Simulation summary

We ran r2SCAN+rVV10 on trigonal WTa2S5Te in P3m1, #156 and found that its calculated band gap is 0.00 eV.

We ran HSE06 hybrid DFT on orthorhombic MgCdZn in Imma, #74 and found that its calculated band gap is 0.00 eV.

We ran AM05 on orthorhombic BaSnSSe in Pmm2, #25 (using the SrSnSSe cell parameters) and found that its calculated band gap is 0.28 eV.

When tetragonal TiZrGe in P4/nmm, #129 is calculated with r2SCAN+rVV10, the calculated band gap is 0.00 eV.

We ran r2SCAN meta-GGA on orthorhombic SrSn2Se3 in Immm, #71 and found that its calculated band gap is 0.78 eV.

Experimentally, SrP2O6 (amorphous) has an optical gap of 6.8 eV (metaphosphate glass, thin sample, edge at 180 nm, VUV transmission edge). When trigonal SrP2O6 in P-31m, #162 is calculated with HSE06 hybrid DFT, the calculated band gap is 7.54 eV.

We ran HSE03 on orthorhombic Ti2TaCN2 in Imm2, #44 and found that its calculated band gap is 0.00 eV.

We ran BLYP on Ag4SiGeTe6 in Cm and found that its calculated band gap is 0.00 eV.